LuAcO$_2$Se [C2/m] by HSE12s -> calculated energy gap 2.9 eV
Cu$_2$BaSiSe$_2$Te$_2$ [C2] by hybrid DFT (HSE06) -> calculated energy gap 1.9 eV